## ordered GaTe0.5Se0.25S0.25 [#8]
r2SCAN+D3(BJ) results
hole effective mass (harmonic mean over directions): 0.331 m_e
G_VRH: 16.52 GPa
isotropic Young's modulus in the Voigt–Reuss–Hill (VRH) scheme: 41.39 GPa
formation energy referenced to the Cm phases of Ga4Se3S and Ga4Te3S: 1.733 meV/atom
Poisson's ratio (Voigt–Reuss–Hill average): 0.253

## ordered CuIn0.5Al0.5O2 [#166]
PBEsol results
remark: doubtful
hole effective mass (harmonic mean over directions): 2.255 m_e

## 3R-MoS2, 2D form, 4-layer-thick film
PBE+D3(BJ) results
hole effective mass (harmonic mean over directions): 0.702 m_e

## Ba2SeSO6 [Pm]
PBEsol results
hole effective mass (harmonic mean over directions): 2.710 m_e
G_VRH: 27.49 GPa
isotropic Young's modulus in the Voigt–Reuss–Hill (VRH) scheme: 70.18 GPa
Γ-point frequency of the computational cell's topmost phonon branch: 915.2 cm-1
formation energy referenced to the P21/m phases of BaSO3 and BaSeO3: 0.546 meV/atom
Poisson's ratio (Voigt–Reuss–Hill average): 0.277

## Cd6Se3TeS2 [#8]
vdW-DF-C09 results
hole effective mass (harmonic mean over directions): 0.200 m_e

## Na2K2HCl3 [#139]
PBE results
remark: doubtful
hole effective mass (harmonic mean over directions): 3.779 m_e

## ordered Mg0.5Zn0.5Se0.25Te0.75 [#6]
PBE+D3(BJ) results
hole effective mass (harmonic mean over directions): 0.318 m_e

## alpha-Li3Sb
WC results
hole effective mass (harmonic mean over directions): 0.435 m_e

## ordered Hf0.5Zr0.5GeO4 [#89]
vdW-DF-cx results
remark: doubtful
hole effective mass (harmonic mean over directions): 2.059 m_e

## ordered W0.5Mo0.5SSe [#8], 2D form, 1 monolayer
r2SCAN+D3(BJ) results
hole effective mass (harmonic mean over directions): 0.493 m_e

## ordered Hf0.5Zr0.25Ti0.25O2 [#21]
PBEsol+U results
remark: doubtful
hole effective mass (harmonic mean over directions): 2.250 m_e

## WSTe [R3m], sheet, 1 layer
PBE+D3(BJ) results
hole effective mass (harmonic mean over directions): 8.297 m_e